We ran DFT (r2SCAN) on trigonal Te (#152) and found that its formation energy is 0.00 eV/atom. As measured, Te (amorphous) has a formation enthalpy of 2.7 kcal/mol (298 K).
When Hf2TcOs (Fm-3m) is calculated with DFT (r2SCAN), the net magnetic moment is 0.00 μB/atom.
When the point defect Fe_i in orthorhombic Y2HfO5 (#63) is calculated with the study of a defect (r²SCAN, against HSE06's band edges), the defect's formation energy in mid-gap, under the growth that favours it is 1.32 eV and the interstitial's formation energy in mid-gap, from its element is 1.32 eV.
We ran DFT (r2SCAN) on a (001) slab of orthorhombic Hf2ZrN4 (#63) and found that its ionization energy is 5.45 eV.
We ran hybrid DFT (HSE06) on trigonal ZnGeTeO6 (#150) and found that its net magnetic moment is 0.00 μB/atom.
We ran hybrid DFT (HSE06) on Ca3Ga4O9 (P-1) and found that its calculated least direct gap is 4.72 eV, its density is 4.06 g/cm³ and its energy above competing phases is 10 meV/atom.
We ran DFT (r2SCAN) on orthorhombic HfTa2C3 (#71) and found that its formation energy is -0.85 eV/atom.
We ran DFT (r2SCAN) on the (100) surface of FeAl2O4 (Fd-3m) (remark: on (100), next to Fe) and found that its energy of H2's fragments side by side in r2SCAN is -0.39 eV.